Within r²SCAN+rVV10 shifted to the HSE06 gap, C6H4CdN4S2 (space group P21/m, no. 11) is found to have a RI (long-wavelength limit) of 1.87, a clamped-ion dielectric permittivity ε(∞) of 3.50, a refractive index n (λ = 589 nm) of 1.93, a long-wavelength Δn of 0.486, a birefringence Δn at 589 nm of 0.525 and an Abbe's number of 21.
Within r²SCAN, Ca2CrN3 (space group P-1, no. 2) is found to have a V_zz(Cr) of -4.88 ×10²¹ V/m², an EFG asymmetry (Cr) of 0.93, a Cr quadrupolar coupling constant C_Q (absolute value) of 17.7 MHz and a max. NQR freq. (Cr) of 10.0 MHz.
BiTeCl (space group P63mc, no. 186) was studied in r²SCAN shifted to the HSE06 gap with spin–orbit coupling, where its RI (long-wavelength limit) equals 3.26, its clamped-ion dielectric permittivity ε(∞) equals 10.6, its refractive index n (λ = 589 nm) equals 3.54, its long-wavelength Δn equals 0.626, its birefringence Δn at 589 nm equals 0.541 and its direct-transition absorption onset at α = 1 × 10⁴ cm⁻¹ equals 0.97 eV.
Within r²SCAN, Mn5Pd6Ag (space group Immm) is found to have a ΔH_f of -0.5 eV per atom.
Within r²SCAN, Sr3Ga2Al3 (space group P63/mmc, no. 194) is found to have a reflection dip wavelength λ_dip of 690 nm and a reflectance at the local minimum of the reflection spectrum of 51 %.
LaTa2O5N (space group Pc, no. 7) was studied in r²SCAN, where its energy separation between the two highest valence bands equals 0.01 eV.
C4H6CdClN3O3S (space group P-1) was studied in r²SCAN+rVV10, where its CB effective mass m_n* within the layers equals 2.9 m0, its electron DOS mass m_de equals 4.1 m0, its effective density of states for electrons at T = 300 K equals 2.1e+20 per cm³, its energy separation between the two lowest conduction bands equals 0.02 eV, its hole mass equals 3.6 m0 and its m_h* (∥ layers) equals 2.7 m0.
HfTiSbP (space group P63mc, no. 186) was studied in r²SCAN, where its V_zz(Hf) equals -3.50 ×10²¹ V/m², its EFG asymmetry (Hf) equals 0.00, its Hf quadrupolar coupling constant C_Q (absolute value) equals 285 MHz, its max. NQR freq. (Hf) equals 61.1 MHz, its V_zz(Ti) equals -1.15 ×10²¹ V/m² and its EFG asymmetry (Ti) equals 0.00.
Ca3Ir (space group Pnma, no. 62) was studied in r²SCAN, where its lightness (L*) equals 75, its CIELAB a* equals 4, its CIELAB b* (+ yellow, − blue) equals 1 and its chroma (C*_ab) equals 4.
Within r²SCAN, Ti4Rh15Sn (space group P4/mmm) is found to have an unscreened intraband plasma energy of 4.53 eV, a minimum Drude plasma frequency over polarization directions of 3.54 eV, a lowest plasmon energy ħω_pl of 9.91 eV, a localised surface plasmon Q factor (−ε_1/ε_2) for 633 nm light of 0.09, an absorptance averaged over the solar spectrum in the opaque limit of 32 % and a visible light transmittance of a 10 nm film of 10 %.
Within r²SCAN, FeAl2 (space group Fddd, no. 70) is found to have a stiffness matrix element C11 of 276 GPa, a stiffness matrix element C12 of 20.6 GPa, a stiffness matrix element C13 of 68.7 GPa, a stiffness matrix element C22 of 278 GPa, a stiffness matrix element C23 of 19.1 GPa and a stiffness matrix element C33 of 307 GPa.
Within r²SCAN, InNbTeO5(TeO3) (space group Pca21, no. 29) is found to have a distance to the convex hull of 0.0 meV per atom, an atomization energy per atom of 4.80 eV per atom, a density ρ of 6.10 g/cm^3 and a ΔH_f (incl. SOC) of -1.780 eV per atom.